Simulation summary

## Mo2RhCo (space group P4/mmm)
WC results
density of electronic states g(E) within roughly 0.2 eV on either side of the Fermi level: 0.582 states/eV per atom
mean carrier speed at the Fermi energy: 5.733 10⁵ m/s

## SrPd5Ga2 (space group Immm), -1.2% biaxial strain in the (100) plane
SOGGA11 results
density of electronic states g(E) within roughly 0.2 eV on either side of the Fermi level: 0.289 states/eV per atom